Simulation summary

| Crystal | Symmetry | Case | Method | Remark | Defect formation energy [eV] |
|---|---|---|---|---|---|
| tetragonal NbTa₂Hf₂C₅ | No. 139 | neutral Ta vacancy, 50-atom supercell, referenced to the pure elements | MACE-MPA-0 (machine-learned potential) | - | 4.9 |
| triclinic GaIn₆As₆Sb | No. 1 | neutral As vacancy (site 3 of 6), 28-atom supercell, referenced to the pure elements | r2SCAN+D4 | - | 2.8 |
| orthorhombic In₃Ir | No. 63 | neutral Ir vacancy, indium-rich, 24 atoms/cell | r²SCAN | - | 0.1 |
| calcite-type iron borate | - | neutral Fe vacancy, 40-atom supercell, referenced to the pure elements | PBEsol | - | 4.1 |
| trigonal Mo₂Ti₂S₇Te | No. 156 | neutral antisite Te on the S sublattice (site 6 of 7), 36-atom supercell, referenced to the pure elements | MACE-MPA-0 (machine-learned potential) | doubtful: it includes the strain energy of another functional's geometry | 1.2 |
| Ba3LaS4 | P2/c | neutral Ba vacancy (site 3 of 3), 32-atom cell, from the pure elements | PET-OMat-S (machine-learned potential) | - | 2.2 |
| tetragonal Bi₂MgCaRb₂ | No. 115 | neutral antisite Ca on the Mg sublattice, 24-atom supercell, referenced to the pure elements | PBEsol | - | -0.5 |
| orthorhombic AlCuTi | No. 38 | neutral antisite Cu on the Ti sublattice (next to 5 Al, 7 Cu and 4 Ti), 36-atom supercell, referenced to the pure elements | PBEsol | - | 0.8 |
| hexagonal CaSrNI | No. 187 | neutral Sr vacancy, 32-atom supercell, referenced to the pure elements | MACE-MPA-0 (machine-learned potential) | - | 2.2 |
| tetragonal Al₃Co₄Ti | No. 139 | neutral antisite Al on the Ti sublattice, 32-atom supercell, referenced to the pure elements | MACE-MPA-0 (machine-learned potential) | - | 0.1 |
| rhombohedral In₇NAs₆ | No. 160 | neutral In vacancy (site 2 of 7), 42-atom supercell, referenced to the pure elements | MACE-MPA-0 (machine-learned potential) | - | 1.3 |
| orthorhombic Cu₄BaSe₃ | No. 63 | neutral Se vacancy (3-fold site), 32-atom supercell, referenced to the pure elements | r2SCAN+D3(BJ)+SOC | doubtful: it includes the strain energy of another functional's geometry | 2.8 |
| triclinic ordered Cd₀.₂₅Zn₀.₇₅Te | No. 1 | neutral antisite Cd on the Zn sublattice (site 2 of 3), 32-atom supercell, referenced to the pure elements | r²SCAN | - | 0.0 |
| Li2InGaSe4 | I-4 | neutral In vacancy, 40-atom cell, from the pure elements | WC | doubtful: it includes the strain energy of another functional's geometry | 4.5 |
| triclinic Pb₇S₅Se₂ | No. 2 | neutral interstitial Pb, 28-atom supercell, referenced to the pure elements | PBEsol | - | 2.7 |
| tetragonal Ni₄CaAsP₂ | No. 123 | neutral P vacancy, 32-atom supercell, referenced to the pure elements | PBEsol | - | 3.1 |
| tetragonal Ni₃La₂MgSb₄ | No. 115 | neutral interstitial Sb, 30-atom supercell, referenced to the pure elements | TM | doubtful: it includes the strain energy of another functional's geometry | 2.3 |
| hexagonal Cu₄Hf₃Si₂ | No. 189 | neutral antisite Hf on the Cu sublattice (12-fold site), 27-atom supercell, referenced to the pure elements | SOGGA11 | doubtful: it includes the strain energy of another functional's geometry | 2.1 |
| monoclinic Al₂Ga₅As₆Sb | No. 8 | neutral antisite Sb on the As sublattice (site 6 of 6), 42-atom supercell, referenced to the pure elements | HSE06 | - | 0.6 |
| monoclinic InAgSe₂O₈ | No. 12 | neutral O vacancy (site 1 of 3), 36-atom supercell, referenced to the pure elements | PBEsol | - | 1.0 |
| rhombohedral Zr₃Hf₄C₇ | No. 166 | neutral antisite Zr on the Hf sublattice (site 1 of 2), 42-atom supercell, referenced to the pure elements | r2SCAN+SOC | doubtful: it includes the strain energy of another functional's geometry | 0.2 |
| BeCdZn2S4 | Cm | neutral S vacancy (site 6 of 8), 32-atom cell, from the pure elements | vdW-DF3-opt2 | doubtful: it includes the strain energy of another functional's geometry | 3.2 |
| trigonal Rh₂Ru | No. 164 | neutral H in an interstitial position, ruthenium-rich, 27 atoms/cell | PET-MAD-S 1.6 (machine-learned potential) | - | 0.2 |
| tetragonal La₆CaTe₈ | No. 139 | neutral Te vacancy (5-fold site), 30-atom supercell, referenced to the pure elements | r²SCAN | - | 4.6 |